First-principles data

Within r2SCAN+SOC, Pt substituting for Pd (next to 8 Ag and 4 Pd) in Pd4Ag5 (C2/m) (1 in 16) is found to have a DOS within ~0.4 eV of EF of 0.405 states/eV per atom.